{"formula": "Sn₂GeSi₆C", "sg": "Cm", "xc": "DFT-HSE06", "energy of mixing ΔE_mix (reference states: Ge₃Si₆C and Sn₃Si₆C, both in space group Cm) [meV per atom]": 53.15}